Computed values

- Ag4Rh [#87]: PBEsol density 11.13 g/cm³, mean distance to the nearest neighbour 2.803 Å, lattice constant a 6.294 Å, lattice constant c 4.026 Å, mean distance from the Rh site to its 12 nearest neighbours 2.820 Å
- WMo3S3Te5 [Cm]: optB88-vdW mean electron mass 0.65 m_e